Co2Pt3Ni4 in C2/m
functional: PBEsol
net spin moment: 0.83 μ_B/atom

ScRu2Bi in Fm-3m, (110) surface, 4.5 Å film
functional: PBEsol
mean density of states in a window of roughly ±0.2 eV centred on E<sub>F</sub>: 0.987 states/eV per atom